low-cristobalite SiO₂(101) (single-silanol coverage: 4.9 nm⁻²), band of the rock of CH3 bonded to N (mixed with the antisymmetric N-C stretch of CH3 bonded to N; the 4th highest in wavenumber of 4 such; 4 modes per cell) at the reacting site after the step O-H* + SiMe2(NMe2)2 → O-SiMe(NMe2)2* + CH4, 1.6 nm² supercell by r2SCAN+rVV10 (remark: not checked against measurements; the product may have lower forms) → infrared intensity (per cell, field normal to the surface) 72 km/mol
(0001) face of beta-Si₃N₄ carrying 6.0 OH sites and 6.0 NH sites per nm², band of the rock of CH3 bonded to Si (the highest in wavenumber of 3 such; 3 modes per cell) at the reacting site after the step O-H* + SiMe3(NMe2) → O-SiMe3* + HNMe2, 1.5 nm² supercell by rev-vdW-DF2 (remark: not checked against measurements; the product may have lower forms) → infrared intensity (per cell, field normal to the surface) 60 km/mol
hydrogen-terminated silicon (100)-(2×1) with one hydrogen atom at each end of every dimer, band of the rock of CH3 bonded to O (4 modes per cell) at the reacting site after the step Si-H* + SiPh(OMe)3 → Si-SiPh(OMe)2* + MeOH, 1.2 nm² supercell by r2SCAN+rVV10 (remark: not checked against measurements; the product may have lower forms) → infrared intensity (per cell, field normal to the surface) 1.2 km/mol